Computed values

## non-crystalline InGaZnO4 formed by cooling at 270 kelvin per picosecond, O atom (neighbours Zn at 1.94 Å (which has 4 O), Zn at 1.94 Å (4 O), Zn at 2.02 Å (4 O), In at 2.22 Å (4 O); 2.97 Å from the defect) at an O vacancy (charge +1; the missing O was bonded to 1 In and 3 Zn; nearest metals In at 1.8 Å, Zn at 2.2 Å, Zn at 2.4 Å, Zn at 2.5 Å and Ga at 3.5 Å)
r2SCAN meta-GGA results
remark: not checked against measurements; a learned potential made the glass; it may ionize in a larger cell; this form is never the stable one in HSE06
oxygen-17 isotropic hyperfine coupling (HFC): -93.0 MHz
principal value of A(¹⁷O) with the smallest magnitude: -76.0 MHz
intermediate-magnitude principal value of the ¹⁷O hyperfine tensor: -76.0 MHz
¹⁷O hyperfine principal value (largest in magnitude): -126 MHz